Calculated properties

1. [Ru(SO₄)₂(H₂O)₄]²⁻ in aqueous solution, octahedral, singlet, ligand bound by 2 sulfuryl O; ligand, in any protonation state: sulfate: B3LYP-D4/C-PCM with no outer waters d(Ru–O_sulfuryl) 2.138 Å, length of the shortest Ru–OH₂ bond 2.146 Å, d_max(Ru–OH2) 2.157 Å